{"formula": "TaMoS2Te2", "sg": "P3m1", "xc": "PBE+D3(BJ)", "lattice parameter a [Å]": 3.391, "length of lattice vector c [Å]": 12.72, "mass per unit volume [g/cm³]": 7.814, "average nearest-neighbor distance ⟨dNN⟩ [Å]": 2.544, "distance from tellurium to the closest atom in its first coordination shell [Å]": 2.720, "maximum first-shell bond length around tellurium [Å]": 2.778}
{"formula": "HfZnO3", "sg": "R32, no. 155", "case": "uniaxial [0001] strain of +2.25%, laterally clamped", "xc": "HSE", "calculated min. direct gap [eV]": 5.327}